First-principles data

r2SCAN ΔSCF run on amorphous HfO2 between TiN(001) electrodes with 5.2 more O per nm², Hf atom (bonded to 6 O at 1.99 to 2.24 Å and 1 Cl at 2.90 Å; bonded to the added Cl; 3.0 Å into the amorphous HfO2 from the electrode's outer plane) at Cl on N's site (in the electrode's outer plane) in a stack (remark: atoms' shifts narrowly missed their lab check; one small model of the interface; the stack has a lower, rebuilt form; includes a wider rearrangement of the stack; atoms move off their sites; the frozen core made Hf's shifts 21% too large in test molecules) finished: core-level Hf 4f binding-energy shift (relative to the same atom without the defect) = 0.06 eV
r2SCAN ΔSCF run on monoclinic HfO2 in P21/c, F on O's site, charge -1, on the O site with 3 Hf at 2.04 to 2.14 Å, atom: Hf with 6 O at 2.07 to 2.28 Å and 1 F at 2.24 Å, 2.2 Å from the defect (remark: such values missed their lab check, which had only other elements; the frozen core may make Hf's shifts 10 to 20% too large; less sure, as charge may have moved towards the hole) finished: core-level Hf 4f binding-energy shift (relative to the perfect crystal) = -1.84 eV, final-state (screening) part of the Hf 4f shift (relative to the perfect crystal) = -1.06 eV